{"formula": "Ge3Si3VW2", "sg": "I4mm", "xc": "r2SCAN", "calculated energy band gap [eV]": 0.0}
{"formula": "FeIn2S4", "sg": "Fd-3m", "case": "no spin", "xc": "LDA", "remark": "doubtful: it includes the strain energy of another functional's geometry", "E − E_FM (reference started ferromagnetic) [meV per Fe atom]": 809.2}
{"formula": "wurtzite aluminium arsenide", "xc": "PBE0@PBE", "calculated energy band gap [eV]": 3.0, "experiment": "AlAs (phase not stated): band gap 2.24 eV (4 K)"}
{"formula": "BaSrTi2O6", "sg": "P4/mmm", "case": "+3.6% biaxial strain in the (110) plane, other dimensions held", "xc": "rigid-ion Morse (force field)", "E_strain [meV/atom]": 32.60, "half-trace of the in-plane stress tensor (compression negative) [GPa]": 10.56}
{"formula": "Ge4Si3Sn", "sg": "P3m1", "xc": "PBEsol", "average volume per atom [Å^3/atom]": 23}
{"formula": "Fe3Ge6HfMn3", "sg": "P2", "xc": "PET-OMat-S (machine-learned potential)", "compression modulus [GPa]": 131}
{"formula": "ZnHgSeTe", "sg": "R3m", "case": "on the lattice of CdHgSeTe", "xc": "PBE", "softest optical mode frequency at q = 0 (negative if unstable) [cm-1]": 31.82}
{"formula": "Fe3SiO5", "sg": "Pmn21", "xc": "r2SCAN", "net spin moment [μB per atom]": 0.0}
{"formula": "C5Si4Ta", "sg": "Imm2", "xc": "r2SCAN", "average volume per atom [Å^3/atom]": 11}
{"formula": "Si2TiZr", "sg": "Pmc21", "xc": "MACE-MPA-0 (machine-learned potential)", "compression modulus [GPa]": 150}
{"formula": "InSe (indium(II) selenide)", "case": "2D slab, biaxial in-plane strain ε = +1%", "xc": "LDA", "E_strain [meV/atom]": 1.158, "mean normal membrane stress (tension positive) [N/m]": 0.349}
{"formula": "Ge3Sn", "sg": "P-4m2", "case": "ordered, space group Pmm2", "xc": "WC", "near-Fermi-level density of states (DOS, window half-width ≈ 0.4 eV) [states/eV per atom]": 0.094}
{"formula": "HgCd3S2Te2", "sg": "P3m1", "case": "on the lattice of HgZn3S2Te2", "xc": "PBEsol", "mean nearest-neighbour distance [Å]": 2.474, "average of the 4 shortest interatomic distances from the Cd site [Å]": 2.524}
{"formula": "Hf3O8Zr", "sg": "Pmm2", "case": "(100) in-plane biaxial strain of +2.25%, no out-of-plane cell relaxation", "xc": "PBEsol", "remark": "doubtful", "hole conductivity effective mass (directional harmonic mean) [m_0]": 1.232, "E_strain [meV/atom]": 12.83}
{"formula": "As2Cd2Sr", "sg": "P-3m1", "case": "+2% strain applied along the [1-100] axis", "xc": "PET-MAD-S 1.6 (machine-learned potential)", "average volume per atom [Å^3/atom]": 26}
{"formula": "AlGa2InO6", "sg": "R3", "case": "(0001) biaxial strain, ε = -1.5%", "xc": "LDA", "electron effective mass m* [m_0]": 0.25}
{"formula": "MoN2W", "sg": "P3m1", "xc": "revPBE", "C33 [GPa]": 619.8, "C44 [GPa]": 45.89}
{"formula": "Ge2Ni3PtSi2", "sg": "Pm", "case": "(100) biaxial strain, ε = +1.2%", "xc": "PBEsol", "unit-cell parameter a [Å]": 5.252, "lattice parameter b [Å]": 3.498, "unit cell dimension c [Å]": 5.851, "mass density [g cm⁻³]": 8.846, "mean nearest-neighbour distance [Å]": 2.327, "shortest Ge nearest-neighbour distance [Å]": 2.377}
{"formula": "Zr2RuN3", "sg": "P-3m1", "xc": "WC", "formation enthalpy [eV atom⁻¹]": -1.4}
{"formula": "In2SSe", "sg": "R3m", "xc": "LDA", "formation enthalpy [eV atom⁻¹]": -0.5}
{"formula": "InGaO3", "sg": "R32", "xc": "LDA", "electron effective mass m* [m_0]": 0.19}
{"formula": "WS2 (tungsten disulphide)", "case": "2D slab", "xc": "HSE06", "ionisation energy [eV]": 6.2}
{"formula": "cubic strontium difluoride", "case": "under 2 GPa", "xc": "PBE", "remark": "without LO-TO splitting", "highest-frequency Γ mode without LO–TO splitting [cm-1]": 283, "experiment": "SrF2 (fluorite, Fm-3m) at ambient pressure: highest zone-centre phonon 383 cm⁻¹ (300 K)"}
{"formula": "Bi2Cl2GeSi", "sg": "Pmm2", "xc": "r2SCAN+D3(BJ)", "mass density [g cm⁻³]": 5.331, "mean nearest-neighbour distance [Å]": 2.485, "unit-cell parameter a [Å]": 3.968, "lattice parameter b [Å]": 4.058, "unit cell dimension c [Å]": 11.40, "average of the 2 shortest interatomic distances from the Bi site [Å]": 2.670}
{"formula": "MgZrTa2O8", "sg": "Cm", "case": "+1% biaxial strain in the (001) plane", "xc": "PBE", "largest Mg–ligand distance in the first coordination shell [Å]": 2.247, "ε_⊥ (normal to the (001) plane) [%]": -0.531}
{"formula": "MoS2Se2W", "case": "2D slab", "xc": "Stillinger-Weber (force field)", "softest optical mode frequency at q = 0 (negative if unstable) [cm-1]": 74.99}
{"formula": "SSeZn2", "sg": "R3m", "xc": "PBE", "mass density [g cm⁻³]": 4.592, "mean nearest-neighbour distance [Å]": 2.390, "unit-cell parameter a [Å]": 3.953, "unit cell dimension c [Å]": 19.39, "average of the 4 shortest interatomic distances from the Zn site [Å]": 2.422}
{"formula": "CaO6SrZr2", "sg": "P4/mmm", "xc": "PBEsol", "electron effective mass m* [m_0]": 0.50}
{"formula": "VF2 (vanadium difluoride)", "sg": "P42/mnm", "case": "(001) in-plane biaxial strain of +1%, no out-of-plane cell relaxation", "xc": "r2SCAN0", "maximum site-projected spin moment [μ_B]": 2.739}
{"formula": "O4SiSn", "sg": "P-421m", "case": "(001) biaxial strain, ε = +1.5%", "xc": "rigid-ion Morse (force field)", "E_strain [meV/atom]": 5.983, "half-trace of the in-plane stress tensor (compression negative) [GPa]": 6.064}
{"formula": "Al3As2Sb", "sg": "P3m1", "case": "+0.75% uniaxial strain along [0001]", "xc": "PET-MAD-S 1.6 (machine-learned potential)", "E_strain [meV/atom]": 0.484, "stress along the uniaxial loading direction (positive for tension) [GPa]": 0.838}
{"formula": "As3GaIn2", "sg": "I-4m2", "xc": "PET-MAD-S 1.6 (machine-learned potential)", "average volume per atom [Å^3/atom]": 27}